DFT results

When CuAuAl2O4 (No. 187) is calculated with r2SCAN+U, the shear elastic modulus is 80 GPa and the elastic modulus is 211 GPa.
When the (10-10) surface of In4AsP3 (P63mc) is calculated with r2SCAN+rVV10, the surface energy σ is 0.69 J/m².
When TaNb2O3 (No. 123) is calculated with r2SCAN, the r2SCAN resistivity of a square wire of width 8 nm at 300 K is 34.4 uOhm cm.
When NaCa2BiTi4O12 (No. 6) is calculated with r2SCANh, the V/N is 11.5 Å³/atom.
When Au3InO6 (R-3) is calculated with r2SCAN, the bulk modulus B is 167 GPa.
We ran r2SCAN on the Cs4TlZr7Ti4Nb7O42 (100) surface (No. 1) (remark: may be polar) and found that its surface energy σ is 0.28 J/m².
When Zn2Ni3O8 (No. 212) (temperature: 300) is calculated with r2SCAN+U, the r²SCAN+U Boltzmann transport lattice thermal conductivity κ_lat along [001] at 300 K is 10.02 W/m·K and the increase in κ_L for isotopically pure versus natural material at 300 K in r2SCAN+U is 1.2 %.
We ran r2SCAN on MnFeCoSi (F-43m) and found that its bulk modulus B is 238 GPa.
In experiments on Mg2FeH6 (Fm-3m), the density is 2.76 g/cm³. When Mg2FeH6 (No. 225) is calculated with r2SCAN, the crystal density is 2.85 g/cc, the ΔE vs. competing phases is -132 meV per atom and the cohesive energy per atom is 2.78 eV atom⁻¹.
We ran r2SCAN+rVV10 on the RhIrSe3 (01-12) surface (No. 148) and found that its ionization potential is 5.12 eV.
We ran rev-vdW-DF2 on SbTe2 (No. 164) and found that its V/N is 31.9 Å³/atom.
We ran r2SCAN on ZrSnO4 (Pca21) and found that its V/N is 12.2 Å³/atom.
When K4NaLiP18 (No. 1) is calculated with r2SCAN, the heat of formation is -0.40 eV atom⁻¹.
When Mg4NiO5 (No. 194) (temperature: 300) is calculated with r2SCAN+U, the relative weight of four-phonon processes in the scattering of heat-conducting phonons at 300 K (r2SCAN+U Boltzmann transport) is 7.2 %, the MFP above which phonons contribute half of κ_L at 300 K from the Boltzmann transport equation with r²SCAN+U is 15.5 nm and the increase in κ_L for isotopically pure versus natural material at 300 K in r2SCAN+U is 8.6 %.
When Pb2Hf7O16 (R-3) (temperature: 300) is calculated with r2SCAN, the lattice contribution to the c-axis thermal conductivity at 300 K from Boltzmann transport theory at the r2SCAN level is 2.48 W/m·K.
We ran a model fitted to full electron-phonon transport (PBEsol, on bands fitted to HSE06's, with spin-orbit coupling) on ordered Cd0.25Zn0.75Te (No. 215) (carriers: electrons) and found that its n-type PF_max (averaged over directions, model fitted to full electron-phonon matrix elements) is 8.3 μW/(cm K²).
When Ga4Hf3Sn2O16 (No. 12) is calculated with r2SCAN, the V/N is 12.1 Å³/atom.
When K10Zn4Ge4Se3S14 (No. 44) is calculated with HSE06, the magnetic moment is 0.00 μ_B/atom.
When the LiGa6Si (101) surface (No. 44) is calculated with r2SCAN+rVV10 (remark: may be polar), the surface energy σ is 0.96 J/m².
We ran HSE06 on LaScSi2O4N2 (No. 15) and found that its heat of formation is -2.72 eV atom⁻¹.
We ran an independent-particle absorption spectrum (r2SCAN, shifted to HSE06's gap) on Ba2ZrPoO6 (No. 225) and found that its computed optical absorption edge minus bandgap is 0.05 eV, its optical anisotropy Δn (589 nm) is 0.000 and its optical constant n at 589 nm is 2.25.
When PbTa2O6 (No. 123) is calculated with G₀W₀@r2SCAN, the electron Fermi-surface complexity factor from one-shot GW is 2.7, the minimum eigenvalue of the G0W0 electron effective mass tensor is 0.32 m0, the G0W0 electron effective mass along the heaviest direction is 14.7 m0, the assured electron Fermi-surface complexity factor N_v*K* at the G₀W₀ level is 2.7 and the assured electron density-of-states effective mass (G0W0) is 0.92 m0.
We ran r2SCAN on the Ca2Rh3Sb (11-23) surface (No. 166) and found that its surface energy σ is 1.30 J/m².
We ran HSE06 on La2Si7C5N4F2 (No. 36) and found that its computed band gap is 2.90 eV.